DFT results

| Formula | Symmetry | Case | Functional | Remark | Result |
|---|---|---|---|---|---|
| Ta5Mo3 | P4/mmm | - | HSE06 | without LO-TO splitting | maximum zone-center phonon frequency (no LO-TO splitting) 242 cm⁻¹ |
| Mn3FeAg2Al6 | I4mm | - | PBEsol | - | D_calc 6.128 g/cm^3; mean NN distance 2.556 angstrom; lattice parameter along the a axis 3.959 angstrom; unit-cell edge length c 20.69 angstrom; mean Fe–neighbor distance (8 nearest neighbors) 2.494 angstrom; mean Mn–neighbor distance (8 nearest neighbors) 2.532 angstrom |
| Zn3Ga3Sb2AsS3 | Cm | - | SCAN+rVV10 | doubtful: it includes the strain energy of another functional's geometry | ZnGaAsS–ZnGaSbS mixing energy (R3m endmembers as reference) 3.007 meV atom⁻¹ |
| RhPtIrAl3 | P4mm | - | PBEsol | - | C33 253.4 GPa; C44 106.8 GPa; Poisson's ratio from the Hill-averaged bulk and shear moduli 0.322; longitudinal sound speed in the polycrystalline material 5.398 km s⁻¹; polycrystalline shear wave velocity 2.767 km s⁻¹; Debye temperature (elastic) 386.0 K |
| Cs3KLi2P2 | Pm | +3.38% shear deformation between [001] and [010] | PBEsol | - | calculated bandgap energy 1.02 eV |
| Hg2SiGeP4 | I-4 | - | OFR2 | - | E_f -0.04 eV per atom |
| Ta2NbN3 | Ima2 | - | PBEsol+DMFT | - | calculated bandgap energy 0.00 eV |
| Zn2SnGeN4 | I-4 | -0.5% [001] uniaxial strain | r2SCAN | - | softest optical mode frequency at q = 0 (negative if unstable) 155.8 cm⁻¹; κ_l,avg (300 K) 43.90 W/(m K); lattice thermal conductivity κ_⊥ (normal to c) at 300 K 42.59 W/(m K); κ_L along the c axis at 300 K 46.51 W/(m K); average lattice thermal conductivity of the isotopically pure crystal at 300 K 47.53 W/(m K) |
| KNaZn2Sb2 | P-3m1 | - | MN15-L | - | harmonic average of the effective mass of holes over crystal directions 0.145 m_0 |
| half-Heusler ScPtSb | F-43m | - | TPSSh | - | calculated minimum direct band gap 1.280 eV |
| PbZn3SSe3 | Pmm2 | - | OFR2 | - | electron effective mass m* 0.28 m_0 |
| TaIr5Al4 | P4/mmm | - | r2SCAN | - | E_f -0.99 eV per atom |
| MoCoAl5 | P4/mmm | - | optB88-vdW | - | V/N 15.3 Å3/atom |
| AgGaP2S6 | C2 | - | HLE17 | doubtful | harmonic average of the effective mass of holes over crystal directions 1.036 m_0 |
| ZrWB4 | Immm | - | PET-OMat-S (machine-learned potential) | - | shear modulus (VRH average) 179.4 GPa; modulus of elasticity (Hill average) 436.0 GPa; Poisson's ratio from the Hill-averaged bulk and shear moduli 0.216; longitudinal sound speed in the polycrystalline material 7.292 km s⁻¹; polycrystalline shear wave velocity 4.391 km s⁻¹; Debye temperature (elastic) 683.3 K |
| Ca2SnTe3 | Immm | +2% uniaxial strain along [010] | r2SCAN | - | V/N 33.3 Å3/atom |
| MoZn2Al | P4/mmm | - | PBEsol | - | V/N 14.0 Å3/atom |
| Ti3Mo2Cu | P4/mmm | - | EAM (force field) | - | shear modulus (VRH average) 67.28 GPa; modulus of elasticity (Hill average) 175.0 GPa; C11 216.7 GPa; C12 115.4 GPa; C13 116.2 GPa; C33 189.9 GPa |
| SrZrO2S | P4mm | - | PBEsol | - | E_f -2.92 eV per atom |
| AlB2N2P | I-4m2 | - | MS2 | - | E_f -0.70 eV per atom |
| LaScP2 | P4/mmm | on the lattice of LaYP2 | WC | - | N(E) within ~0.2 eV of E_F 0.119 states/eV per atom |
| Ba2Sn3O8 | C2/m | under biaxial strain of -0.75% in the (001) plane | HSE06 | - | softest optical mode frequency at q = 0 (negative if unstable) 95.93 cm⁻¹ |
| In5Ga2P5As2 | R3m | (0001) in-plane biaxial strain of +1.5%, no out-of-plane cell relaxation | PBEsol | - | softest optical mode frequency at q = 0 (negative if unstable) 29.94 cm⁻¹ |
| ZrSn2S2Se4 | P-3m1 | - | rVV10 | without LO-TO splitting | maximum zone-center phonon frequency (no LO-TO splitting) 300 cm⁻¹ |
| SrHg2In2 | I4/mmm | - | r2SCAN | without LO-TO splitting | maximum zone-center phonon frequency (no LO-TO splitting) 125 cm⁻¹ |
| ScAgCuCd | F-43m | - | HSE06 | - | N(E) within ~0.2 eV of E_F 0.517 states/eV per atom; avg. Fermi velocity v_F 6.209 10⁵ m/s; shear modulus (VRH average) 31.55 GPa; modulus of elasticity (Hill average) 84.50 GPa; C11 105.1 GPa; C12 78.68 GPa |
| MgC2 (magnesium acetylide) | P4_2/mnm | - | rSCAN | - | calculated minimum direct band gap 3.184 eV |
| La5YSnSiC2 | Immm | - | WC | doubtful: it includes the strain energy of another functional's geometry | Y6SnSiC2–La6SnSiC2 mixing energy (Fm-3m endmembers as reference) 13.99 meV atom⁻¹ |
| InGa3P3Sb | R3m | - | r2SCAN+SOC | - | V/N 23.7 Å3/atom |
| BaHgPH | P4/nmm | - | PET-MAD-S 1.6 (machine-learned potential) | - | K_0 36 GPa |
| NiSnTe2 | R-3m | - | MACE-MPA-0 (machine-learned potential) | - | softest optical mode frequency at q = 0 (negative if unstable) 57.46 cm⁻¹ |
| HfAl2Mn3 | P4/mmm | - | HSE06 | - | V/N 16.8 Å3/atom |